DFT results

Compound, Space group, Case, Theory, Remark, Result, observed
corundum-type titanium(III) oxide, "R-3c, no. 167", -, DFT-PBE, -, crystal density 4.535 g/cm^3; mean nearest-neighbour distance 2.021 angstrom; cell parameter a 5.101 angstrom; lattice parameter c 14.01 angstrom; average distance from Ti to its 6 nearest neighbors 2.050 angstrom, "density = 4.6 g/cm³ (hexagonal, theoretical density), a = 5.16, c = 13.57 Å"
Ti2PdZn, "P4/mmm, no. 123", "neutral palladium antisite on the zinc site, referenced to the elemental phases, 32 atoms per supercell, biaxial ε_∥ = +2% in (001)", DFT-PBE, doubtful: it includes the strain energy of another functional's geometry, formation enthalpy -0.48 eV, -
bcc mercury, -, "(001) face, 9.4 Å thin film", DFT-PBE, -, mean nearest-neighbour distance 3.521 angstrom; slab thickness between the outermost nuclei 8.947 angstrom; minimum nearest-neighbour distance 3.519 angstrom, -
BaSrO2, R-3m, "(11-20) surface, 9.6 Å film", HSE06@PBE, -, CBM depth below vacuum 1.19 eV, -
NbW3Te8, "Pm, no. 6", "indium substituting for niobium, 1 in every 4 substituted", MACE-MPA-0 (machine-learned potential), doubtful: it includes the strain energy of another functional's geometry, substitutional energy 2.18 eV, -
potassium iron(II) fluoride, "I4/mcm, no. 140", -, DFT (LDA), -, DOS within ~0.4 eV of E_F 0.647 states/eV per atom; spin polarization near E_F -99.98 %; highest spin magnetic moment among all atomic sites 3.634 μ_B, "KFeF3 (perovskite, Pm-3m): ordered moment = 4.4 μB (for Fe, neutron diffraction)"
B2AsSb, "R3m, no. 160", "(11-20) face, 5.3 Å thin film", DFT (LDA), doubtful: it includes the strain energy of another functional's geometry, E_surf 1.53 J/m^2, -
In3AlO6, R3, -, DFT-PBEsol, -, calculated E_gap 1.71 eV, -
gamma-stannous fluoride, -, "indium substituting for tin, 25% In substitution", mBJ, -, total spin moment m_s of the cell 1 μ_B; highest spin magnetic moment among all atomic sites 0.567 μ_B, -
manganese arsenide, "Pnma, no. 62", "(001) face, 6.0 Å thin film", AM05, -, DOS within ~0.2 eV of E_F 0.803 states/eV per atom; spin polarization near E_F -28.44 %; highest spin magnetic moment among all atomic sites 2.831 μ_B, -
cubic Ag2O, Pn-3m, "(111) surface, 10.9 Å film", HSE06+D3(BJ), -, CBM depth below vacuum 4.07 eV, -
ZrGeSi4O12, C222, -, rigid-ion Morse (force field), -, maximum phonon frequency at Γ (simulation cell) 1101 1/cm, -
scheelite strontium tungstate, "I4_1/a, no. 88", "(001) face, 11.8 Å thin film", optB86b-vdW, -, ionization energy 7.34 eV, -
rock-salt lead selenide, "Fm-3m, no. 225", "(110) face, 10.8 Å thin film", revPBE, -, CBM depth below vacuum 3.96 eV, PbSe (Fm-3m): electron affinity = 4.2 eV
LiAg2, "P2/m, no. 10", -, DFT-PBE, -, DOS within ~0.2 eV of E_F 0.249 states/eV per atom, -
ordered In0.5Ga0.5Sb, "P3m1, no. 156", "neutral indium antisite on the gallium site (site 3 of 3), 36-atom cell, μ_i = μ_i(pure element)", DFT-PBE, doubtful: it includes the strain energy of another functional's geometry, formation enthalpy 0.34 eV, -